## amorphous SiO2 surface model (OH coverage = 4.1 nm⁻²), band of the Si-O stretch of OH bonded to Si (mixed with the bend of OH bonded to Si; motion of the slab's own bonds; the highest in wavenumber of 3 such; one mode per cell) at the reacting site before the step O-H* + O-SiMe2(NMe2)* → (O)2SiMe2* + HNMe2 (earlier: SiMe2(NMe2)2 binds at O-H and loses NMe2 as HNMe2), 1.5 nm² per periodic cell
DFT-PBEsol results
remark: not checked against measurements; one small patch, and a learned potential made the glass; rough, from few k-points
infrared intensity (per cell, summed over both in-plane directions): 7.3 km/mol